Calculated properties

optB86b-vdW predicts that W<sub>2</sub>MoTe<sub>6</sub> (Cmcm) has a mean atomic volume of 25.4 Å³/atom.
r2SCAN predicts that NaLiAl<sub>2</sub>TiSi<sub>3</sub>O<sub>12</sub> (P2<sub>1</sub>) has a mean atomic volume of 11.1 Å³/atom.